With SCAN, we obtain for Co3 Fe1 [Pm3̄m] a magnetization M of 2.03 Bohr magnetons per atom.
Calculations on Hf3Si5C8 [P-4] with LDA yield a mean atomic volume of 12.0 Å^3/atom.